Compound; Symmetry; System; measured; Method; Remark; Result
low quartz (SiO2); -; neutral vacant oxygen site; -; r²SCAN; -; net magnetic moment of the vacancy supercell relative to the pristine supercell 0.00 μ_B
Sn4(CO3)Cl6·H2O; P21/m; -; -; HSE; -; computed smallest direct gap 3.86 eV
(100) MgZn2S3 surface; Cmc21, no. 36; -; -; HSE06, as a correction to r2SCAN+rVV10; -; "HSE06 ionization potential of the most stable surface 7.09 eV; depth of the HSE06 conduction band minimum below the vacuum level 3.20 eV"
Mo3Se3Br; R-3; -; -; r²SCAN; -; "ρ_calc 6.30 g/cm^3; signed distance to the hull of all other phases (positive above) 3 meV/atom; cohesive energy per atom 4.35 eV per atom; density of states at the Fermi level 0.28 per eV per atom"
L12 ZrPt3; Pm-3m; -; ZrPt3 (P63/mmc): formation enthalpy -552 kJ/mol, or -1.43 eV/atom (298 K); r²SCAN; -; formation energy -1.1 eV per atom
ZrMo2O8; C2/c; (001) surface; -; HSE06, as a correction to r2SCAN+rVV10; about 0.8 eV more on a face of like energy; "ionisation energy calculated with HSE06 9.17 eV; depth of the HSE06 conduction band minimum below the vacuum level 4.79 eV"
SO2F2; P41212, no. 92; -; -; r2SCAN+rVV10; -; "ρ_calc 2.39 g/cm^3; signed distance to the hull of all other phases (positive above) -78 meV/atom; cohesive energy per atom 3.78 eV per atom"
(201) HfIn surface; P4/mmm, no. 123; -; -; r2SCAN+rVV10; -; surface energy 1.8 J m-2
SrPd2Bi2; P21/m; (11-2) surface; -; r2SCAN+rVV10; -; surface energy 0.8 J m-2
(010) Sc3Sb2Se surface; Immm, no. 71; -; -; r²SCAN; on (010), N next to Sc, H to Sb and Sc; "NH3 dissociation barrier relative to the adsorbed molecule at the r2SCAN level 1.69 eV; Ea(NH3(g) dissociative adsorption, r2SCAN) 0.61 eV; r²SCAN co-adsorption energy of adjacent NH3 fragments 0.29 eV; NH3 dissociation TS energy (r2SCAN) 0.609 eV"
PbC2O4; C2/c, no. 15; -; -; HSE; -; computed smallest direct gap 4.32 eV
ZrSnSe4; Imm2, no. 44; -; -; r2SCAN+rVV10; -; "modulus of elasticity in shear 15 GPa; Young modulus 38 GPa"
LuFeCo2; R-3m, no. 166; -; -; r²SCAN; -; "ρ_calc 10.13 g/cm^3; signed distance to the hull of all other phases (positive above) 21 meV/atom; cohesive energy per atom 4.81 eV per atom; density of states at the Fermi level 0.65 per eV per atom"
Hg2CdSe3; Cc, no. 9; -; -; r2SCANh; -; mean atomic volume 29 Å3/atom
hexagonal delafossite AgFeO2; -; -; -; r2SCAN+U; -; "largest atom-resolved magnetic moment 4.01 μ_B; magnetization 0.00 T; energy of the lowest non-ferromagnetic order relative to the ferromagnetic state -13 meV per magnetic atom"
SrPd3P2; C2/m; (11-2) surface; -; RPBE; -; work function Φ 3.6 eV
La3YO6; Ia-3, no. 206; -; -; HSE; -; minimum vertical separation between the two lowest conduction bands near the CBM (HSE06, up to 5 eV) 0.81 eV
MgCdGa; Pnma; -; -; r2SCAN+rVV10; -; "ρ_calc 5.72 g/cm^3; cohesive energy per atom 2.12 eV per atom; density of states at the Fermi level 0.247 per eV per atom"
La2Ni2Cu; Immm, no. 71; -; -; r2SCAN+rVV10; -; computed E_gap 0.0 eV
Mo5Ge3; I4/mcm; -; -; r²SCAN; -; "modulus of elasticity in shear 106 GPa; Young modulus 276 GPa"
Cu2S; P43212, no. 96; -; Cu2S (chalcocite, orthorhombic): band gap 1.2 eV (direct); HSE; -; computed E_gap 1.7 eV
kusachiite (Bi2CuO4); -; (001) surface plane; -; RPBE; on (001), next to Cu and O; "activation barrier Ea for dissociating gaseous H2 on the surface, calculated with the RPBE functional 0.958 eV; DFT-RPBE transition state energy for dissociative chemisorption of H2 0.96 eV; final-state energy EFS for H2 dissociation (adjacent fragments, RPBE) 0.43 eV"
YPtCu; Cmcm, no. 63; -; -; r2SCAN+rVV10; -; computed E_gap 0.0 eV
MgB9N; R-3m; interstitial Mn; -; the study of a defect (r2SCAN, against HSE06's band edges); -; "formation energy of the defect with the Fermi level at mid-gap, under growth conditions that favour it 4.47 eV; ΔEf of the interstitial (EF at mid-gap, μ of the pure element) 3.77 eV"
NdSe2; P21/c, no. 14; -; -; r²SCAN; -; formation energy -1.9 eV per atom
CsSbS2; P21/c, no. 14; -; -; HSE; -; "computed smallest direct gap 2.79 eV; computed Eg^SOC 2.59 eV"
rock-salt HfN; Fm-3m, no. 225; -; density 13.84 g/cm³ (fcc, theoretical density), cohesive energy 7.57 eV per atom (cubic, atomization energy from thermochemical data at 298 K); r2SCAN+rVV10; -; "ρ_calc 13.89 g/cm^3; cohesive energy per atom 7.71 eV per atom; density of states at the Fermi level 0.295 per eV per atom"
(131) FeSiB surface; Cmcm, no. 63; -; -; r²SCAN; on (131), nearest to Fe; Ea(H2(g) dissociative adsorption, r2SCAN) 0.14 eV
Ba8Nb7O24; P3m1, no. 156; -; -; r²SCAN; -; "ρ_calc 6.27 g/cm^3; signed distance to the hull of all other phases (positive above) 32 meV/atom; cohesive energy per atom 6.46 eV per atom; density of states at the Fermi level 0.13 per eV per atom"
CsSrP; P4/nmm, no. 129; -; -; an optimally tuned hybrid (PBE-based, with a spin-orbit correction); -; computed difference between the minimum direct gap and the fundamental gap with the optimally tuned hybrid functional 0.17 eV
Y2MoO5; Pnma, no. 62; -; -; r2SCAN+U (on a learned potential's structures, which DFT didn't relax again where its forces were small, with any size correction from that potential's own relaxations); -; activation barrier for interstitial hydrogen migration in three dimensions 1.275 eV
Ba2Nb2O7; P-1; no spin; -; r²SCAN; -; "ρ_calc 4.47 g/cm^3; cohesive energy per atom 6.43 eV per atom"